DFT results

| crystal | symmetry | case | theory | result |
|---|---|---|---|---|
| SrGeN2 | C2/c | at a temperature of 600 K | DFT-r2SCAN | κL 1.8 W m-1 K-1; lattice thermal conductivity without isotope scattering 1.8 W m-1 K-1; lattice thermal conductivity of a polycrystal with 100 nm grains 1.6 W m-1 K-1; thermal diffusivity due to phonons 0.66 mm²/s; CV per unit volume 2.71 MJ/(m³ K); specific-heat-weighted anharmonic phonon linewidth in percent of frequency 4.0 |
| TaS4 | C2/c | at a temperature of 600 K | r2SCAN+rVV10 | κL 3.4 W m-1 K-1; lattice thermal conductivity without isotope scattering 3.4 W m-1 K-1; lattice thermal conductivity of a polycrystal with 100 nm grains 2.4 W m-1 K-1; thermal diffusivity due to phonons 1.9 mm²/s; CV per unit volume 1.79 MJ/(m³ K); specific-heat-weighted anharmonic phonon linewidth in percent of frequency 2.4 |
| CsTmSiS4 | P212121 | at 600 K | r2SCAN+rVV10 | κL 0.57 W m-1 K-1; lattice thermal conductivity without isotope scattering 0.57 W m-1 K-1; lattice thermal conductivity of a polycrystal with 100 nm grains 0.53 W m-1 K-1; thermal diffusivity due to phonons 0.37 mm²/s; CV per unit volume 1.54 MJ/(m³ K); specific-heat-weighted anharmonic phonon linewidth in percent of frequency 4.9 |
| Fe3TeO8 | P2 | at a temperature of 600 K | r2SCAN+U | κL 5.3 W m-1 K-1; lattice thermal conductivity without isotope scattering 5.4 W m-1 K-1; lattice thermal conductivity of a polycrystal with 100 nm grains 4.1 W m-1 K-1; thermal diffusivity due to phonons 1.5 mm²/s; CV per unit volume 3.66 MJ/(m³ K); specific-heat-weighted anharmonic phonon linewidth in percent of frequency 2.9 |
| Zr2Pd2GaBi | I-42d | at a temperature of 600 K | DFT-r2SCAN | κL 3.6 W m-1 K-1; lattice thermal conductivity without isotope scattering 3.6 W m-1 K-1; lattice thermal conductivity of a polycrystal with 100 nm grains 2.3 W m-1 K-1; thermal diffusivity due to phonons 1.8 mm²/s; CV per unit volume 1.94 MJ/(m³ K); specific-heat-weighted anharmonic phonon linewidth in percent of frequency 1.3 |
| Ba4OI6 | P63mc | at 300 K | r2SCAN+rVV10 | lattice thermal conductivity along the a axis 0.57 W m-1 K-1; lattice thermal conductivity along the b axis 0.57 W m-1 K-1; lattice thermal conductivity along the c axis 0.56 W m-1 K-1 |
| Ti3Ni4Sb4 | I-42m | at a temperature of 600 K | DFT-r2SCAN | κL 5.4 W m-1 K-1; lattice thermal conductivity without isotope scattering 5.5 W m-1 K-1; lattice thermal conductivity of a polycrystal with 100 nm grains 3.2 W m-1 K-1; thermal diffusivity due to phonons 2.4 mm²/s; CV per unit volume 2.22 MJ/(m³ K); specific-heat-weighted anharmonic phonon linewidth in percent of frequency 1.1 |
| arsenopyrite-type iridium pernitride | - | at a temperature of 600 K | DFT-r2SCAN | κL 50 W m-1 K-1; lattice thermal conductivity without isotope scattering 51 W m-1 K-1; lattice thermal conductivity of a polycrystal with 100 nm grains 24 W m-1 K-1; thermal diffusivity due to phonons 13 mm²/s; CV per unit volume 3.88 MJ/(m³ K); specific-heat-weighted anharmonic phonon linewidth in percent of frequency 0.69 |
| HP-potassium triborate | - | at a temperature of 600 K | DFT-r2SCAN | κL 2.3 W m-1 K-1; lattice thermal conductivity without isotope scattering 2.3 W m-1 K-1; lattice thermal conductivity of a polycrystal with 100 nm grains 2.2 W m-1 K-1; thermal diffusivity due to phonons 0.71 mm²/s; CV per unit volume 3.20 MJ/(m³ K); specific-heat-weighted anharmonic phonon linewidth in percent of frequency 4.9 |
| YAgCr2O8 | I-4 | at a temperature of 300 K | DFT-r2SCAN | κL 2.2 W m-1 K-1; lattice thermal conductivity without isotope scattering 2.2 W m-1 K-1; lattice thermal conductivity of a polycrystal with 100 nm grains 1.9 W m-1 K-1; thermal diffusivity due to phonons 0.85 mm²/s; CV per unit volume 2.57 MJ/(m³ K); specific-heat-weighted anharmonic phonon linewidth in percent of frequency 2.8 |
| perovskite bismuth indate | Pna21 | at a temperature of 300 K | DFT-r2SCAN | lattice thermal conductivity along the a axis 3.4 W m-1 K-1; lattice thermal conductivity along the b axis 3.0 W m-1 K-1; lattice thermal conductivity along the c axis 2.9 W m-1 K-1 |
| KFeSe2 | C2/c | at a temperature of 300 K | r2SCAN+rVV10 | lattice thermal conductivity along the a axis 0.96 W m-1 K-1; lattice thermal conductivity along the b axis 0.60 W m-1 K-1; lattice thermal conductivity along the c axis 2.2 W m-1 K-1 |